{"compound": "ErTaRu2", "space_group": "Fm-3m", "method": "r2SCAN meta-GGA", "remark": "4f levels left out", "theoretical Eg [eV]": 0.00}
{"compound": "trigonal Al₇Sn₂GeSiSb₇", "space_group": "P3m1", "system": "temperature: 300", "method": "r²SCAN+rVV10", "κph ∥ c (300 K, BTE, r2SCAN) [W/mK]": 27.27}
{"compound": "cubic Sr(NO₃)₂ (strontium dinitrate)", "space_group": "Pa3̄", "method": "HSE06 hybrid DFT", "remark": "with a line 71% as strong at 1133 cm⁻¹", "HSE06 Raman shift of the most intense line [cm⁻¹]": 186}
{"compound": "tetragonal HfNb₂Cu", "space_group": "P4₂/mmc", "method": "r2SCAN meta-GGA", "E_form [eV atom⁻¹]": 0.07}
{"compound": "orthorhombic LaSb₃Te₇Se₂", "space_group": "C222₁", "system": "gap: HSE06, wavelength: 589, thickness: 50", "method": "an independent-particle absorption spectrum (r²SCAN, shifted to HSE06's gap)", "theoretical optical absorption edge minus bandgap [eV]": 0.11, "n at 589 nm": 4.72, "birefringence value (Δn) at λ = 589 nm": 0.882}
{"compound": "triclinic Pb₆Bi₄SnTe₁₁Se₂", "space_group": "P1̄", "system": "temperature: 600, bands: hse06, doping: 19", "method": "Boltzmann transport at a constant relaxation time (r²SCAN's bands fitted to HSE06's, with spin-orbit coupling)", "Seebeck coefficient at 600 K and an electron concentration of 10¹⁹ cm⁻³ in the constant relaxation time approximation [μV/K]": -336, "electron inertial (conductivity) effective mass at 600 K for n = 10¹⁹ cm⁻³ [m0]": 0.26, "Fermi surface complexity factor at an electron concentration of 10¹⁹ cm⁻³ and 600 K": 4.5, "peak thermoelectric power factor (PF) for electrons at 600 K with a constant relaxation time of 10 fs [μW/(cm K²)]": 26.5, "doping-optimised n-type power factor along the most favourable axis at 600 K for a 10 fs scattering time [μW/(cm K²)]": 30.8, "n-type power factor anisotropy at 600 K (best-axis peak over worst-axis value at the same doping)": 1.3}
{"compound": "TiTaOs4AlSi", "space_group": "P4/mmm", "method": "HSE06 hybrid DFT", "volume [Å3/atom]": 14.1}
{"compound": "YN", "space_group": "F-43m", "system": "wavelength: 266, thickness: 1000, diameter: 30, bias: 2, gap: HSE06, bands: hse06", "method": "a photodiode's simulation (drift-diffusion, with HSE06's gap and carriers and r²SCAN's spectrum)", "bandwidth (BW) as a photodiode [GHz]": 30.27, "photodiode quantum efficiency (QE) at 266 nm [%]": 100, "bandwidth-efficiency product (BEP) [GHz]": 30.27, "saturation photocurrent per unit area [A/cm²]": 3519.1}